DFT results

Task: estimate the r2SCAN result for F interstitial in 2:1:3 (In:Ga:Zn) amorphous In-Ga-Zn oxide (averaged over sites) (remark: a learned potential made the glass; not checked against measurements; a lower hop is often missed; one hop doesn't show how mobile it is).
Answer: minimum F jump barrier, charge state -1 0.92 eV

Q: What does HISS give for interstitial H in amorphous In-W oxide (In:W = 14:1) (mean over sites) (remark: a learned potential made the glass; not checked against measurements; in r2SCAN it would probably ionise first at most sites)?
A: The lowest elementary-step migration energy of metal-bound H to another metal, charge -1 is 1.00 eV.

Task: estimate the DD-PBE0 result for F_O in amorphous Ga-Zn oxide (Ga:Zn = 1:1) (averaged over sites) (remark: a learned potential made the glass; not checked against measurements; a lower hop is often missed; one hop doesn't show how mobile it is).
Answer: minimum F jump barrier, charge state +1 1.61 eV

Q: What does r2SCAN give for an O vacancy with one H inside, in amorphous InWO (cation ratio In:W = 5:1) (averaged over sites) (remark: a learned potential made the glass; not checked against measurements; in r2SCAN it would probably ionise first at some sites)?
A: The minimum barrier for a single hop converting M–H to hydroxyl, q = +1 is 1.13 eV and the lowest elementary-step migration energy of metal-bound H to another metal, charge +1 is 1.22 eV.

Task: estimate the HISS result for F interstitial in 3:1:1 (In:Ga:Zn) amorphous In-Ga-Zn oxide (averaged over sites) (remark: a learned potential made the glass; not checked against measurements; a lower hop is often missed; one hop doesn't show how mobile it is).
Answer: minimum F jump barrier, charge state -1 0.96 eV

Q: What does HSE06 give for O_i in amorphous InGaZnO4 with a low mass density of 4.75 g/cm³ (averaged over sites) (remark: a learned potential made the glass; not checked against measurements; a lower hop is often missed)?
A: The lowest single-hop barrier (charge -2, the spare oxide ion moves on) is 0.73 eV.

Task: estimate the DD-PBE0 result for an O vacancy in amorphous In-Nb oxide (In:Nb = 5:1) (mean over sites) (remark: a learned potential made the glass; not checked against measurements).
Answer: lowest single-step vacancy migration energy, charge state +2 0.55 eV

Task: estimate the r2SCAN result for amorphous gallium zinc oxide (Ga:Zn = 1:2 in atomic ratio) with interstitial chlorine (averaged over sites) (remark: a learned potential made the glass; not checked against measurements; a lower hop is often missed; one hop doesn't show how mobile it is).
Answer: minimum Cl jump barrier, charge state -1 0.85 eV